Calculated properties

Within r2SCAN, cubic scandium mononitride is found to have a longitudinal wave velocity of the polycrystalline aggregate of 10.10 km s⁻¹, a S-wave velocity of the polycrystalline material of 6.263 km s⁻¹ and a Debye temperature Θ_D from the average sound velocity of 911.5 K. In experiments on it, the Debye temperature is 721 K.